Computed values

[r2SCAN on r2SCAN+rVV10 geometries] α-cristobalite SiO2(101) with 4.9 single silanols per nm², surface O atom (bonded to H and Si, and to Al of the adsorbate; level with the adsorbate-free surface's top heavy atom) beside intact adsorbed AlHMe2, coverage 0.61 per nm²: ground-state q_Bader(O) = -1.55 e, net Bader charge of the core-ionized oxygen atom, core-hole charge included = -1.06 e